Formula, Symmetry, System, Functional, Result
MoPtNi intermetallic, "Imm2, #44", uniaxially strained by -2% along [001], SevenNet-0 (machine-learned potential), "energy relative to the unstrained cell 2.384 meV/atom; uniaxial stress, positive in tension -2.846 GPa"
tin platinum sulfide (SnPtS4), "C2/m, #12", +1.5% isotropic strain within the (001) plane, PET-MAD-S 1.6+D3(BJ) (machine-learned potential), "energy relative to the unstrained cell 3.105 meV/atom; mean in-plane stress, positive in tension 1.553 GPa"
MgZnGeO4, "I212121, #24", uniaxially strained by +2.4% along [010], MACE-MPA-0 (machine-learned potential), "energy relative to the unstrained cell 1.190 meV/atom; uniaxial stress, positive in tension 1.337 GPa"
lead iron niobium oxide (Pb2FeNbO6), "P4/mmm, #123", +1.5% isotropic strain within the (100) plane, PET-OMat-S (machine-learned potential), "energy relative to the unstrained cell 5.267 meV/atom; mean in-plane stress, positive in tension 4.078 GPa"
cobalt hafnium silicide (Co4Hf4Si7), "I4/mmm, #139", -2% isotropic strain within the (001) plane, PET-MAD-S 1.6 (machine-learned potential), "energy relative to the unstrained cell 14.26 meV/atom; mean in-plane stress, positive in tension -8.751 GPa"
Sn2SiGeO8, "P1, #1", -0.8% isotropic strain within the (010) plane, PBEsol, "energy relative to the unstrained cell 0.308 meV/atom; mean in-plane stress, positive in tension -0.333 GPa"
InTe-II, -, uniaxially strained by -2% along [001], PET-OMat-S (machine-learned potential), "energy relative to the unstrained cell 2.128 meV/atom; uniaxial stress, positive in tension -1.159 GPa"
RbLaF4, R-3m, "+1.6% biaxial strain in the (0001) plane, other dimensions held", optB88-vdW, "energy relative to the unstrained cell 3.884 meV/atom; mean in-plane stress, positive in tension 1.976 GPa"
Si3Sn, "P-4m2, #115", -1.6% isotropic strain within the (001) plane, PBE, "energy relative to the unstrained cell 5.179 meV/atom; mean in-plane stress, positive in tension -2.155 GPa"
tantalum niobium nitride (TaNbN2), "P3m1, #156", "+2% strain along [11-20], no Poisson relaxation", PET-MAD-S 1.6 (machine-learned potential), "energy relative to the unstrained cell 6.266 meV/atom; uniaxial stress, positive in tension 9.090 GPa"
LiAlPI, "P63mc, #186", +2% isotropic strain within the (0001) plane, PBE+D3, "energy relative to the unstrained cell 3.764 meV/atom; mean in-plane stress, positive in tension 1.146 GPa"
Cu2AlGaO4, P-3m1, -2.4% biaxial strain in the (10-10) plane, SevenNet-l3i5 (machine-learned potential), "energy relative to the unstrained cell 16.85 meV/atom; mean in-plane stress, positive in tension -10.84 GPa"
Ta4Nb3C7, R-3m, +1.5% biaxial strain in the (0001) plane, PET-MAD-S 1.6 (machine-learned potential), "energy relative to the unstrained cell 5.285 meV/atom; mean in-plane stress, positive in tension 5.130 GPa"
Sn2GeTe3, P-3m1, +2% biaxial strain in the (0001) plane, MACE-MPA-0 (machine-learned potential), "energy relative to the unstrained cell 3.936 meV/atom; mean in-plane stress, positive in tension 1.011 GPa"
indium gallium phosphide (In3GaP4), "R3m, #160", "+2% strain along [0001], no Poisson relaxation", GFN1-xTB (tight binding), "energy relative to the unstrained cell 3.957 meV/atom; uniaxial stress, positive in tension 2.450 GPa"
zinc-blende CdS, "F-43m, #216", uniaxially strained by +3% along [001], PBEsol+D3(BJ), "energy relative to the unstrained cell 1.864 meV/atom; uniaxial stress, positive in tension 0.881 GPa"